DFT results

- Ba2GaSb2 (space group Ibam): r2SCAN+rVV10 quadrupole coupling size (Ga) 1.21 MHz, highest NQR line (Ga) 0.619 MHz, field gradient Vzz (Sb) -20.9 ×10²¹ V/m², field gradient's asymmetry (Sb) 0.61, quadrupole coupling size (Sb) 274 MHz, highest NQR line (Sb) 77.3 MHz